First-principles data

crystal; space group; method; result
HfBa2Se4; I4/mmm, No. 139; r²SCAN+rVV10 shifted to the HSE06 gap; "ordinary refractive index at 589 nm 3.09; c-axis refractive index at 589 nm 3.00"
SnCo4Ti3; P4/mmm, No. 123; r²SCAN; "imaginary part of the interband dielectric function at 0.5 eV 19; imaginary part of the interband dielectric function at 0.75 eV 20; imaginary part of the interband dielectric function at 1 eV 14; imaginary part of the interband dielectric function at 1.25 eV 12; imaginary part of the interband dielectric function at 1.5 eV 15; imaginary part of the interband dielectric function at 2 eV 26"
C6H6N2O2; P21/c, No. 14; r²SCAN+rVV10; "avg. Bader vol. (C) 9.2 Å3; avg. Bader vol. (H) 3.7 Å3; avg. Bader vol. (O) 16.1 Å3; avg. Bader vol. (N) 16.2 Å3"
RhMgAgF6; P-31c, No. 163; r²SCAN+SOC; "spin splitting ΔEVB 0.00 meV; VB spin-splitting coefficient α 0.00 eV Å; SOC-induced conduction-band spin splitting 0.00 meV; conduction band spin splitting parameter αc 0.00 eV Å"